| Compound | Space group | System | Functional | (0/-) acceptor level above the valence band [eV] | (0/-) acceptor level below the conduction band [eV] |
|---|---|---|---|---|---|
| AuAsS | Pca2₁, orthorhombic | N(S) center | r2SCAN+rVV10 with HSE06 band edges | 0.31 | 0.54 |